DFT results

PET-OMAD-S (machine-learned potential) run on La2PtCdGe2 (P-6m2) finished: formation energy = -0.9 eV per atom
DFT-r2SCAN run on Ba2TiZrO6 (P4/mmm) finished: formation energy = -3.5 eV per atom
rev-vdW-DF2 run on WHfS2Te2 (P-6m2), -1% (0001) biaxial strain finished: volume = 23 Å³ per atom
PET-OMat-S (machine-learned potential) run on TiVO4 (Pnc2), uniaxial strain ∥ [001]: -2% finished: volume = 10 Å³ per atom
PBE+D3(BJ) run on TiMo2VS8 (P-6m2) finished: density of states within about 0.4 eV of the Fermi level = 0.255 states/eV per atom, spin polarisation near the Fermi level = -9.39 %, largest spin moment on one atom = 0.764 μB
EAM (force field) run on Ag2CuAl (P4/mmm), at 8 gigapascals finished: volume = 15 Å³ per atom
DFT-PBEsol run on pyrite-type CdS2 finished: lowest optical phonon at the zone centre (negative if imaginary) = 48.30 cm⁻¹
rSCAN run on Ag3P (Pmm2) (remark: doubtful: it includes the strain energy of another functional's geometry) finished: formation energy = 0.2 eV per atom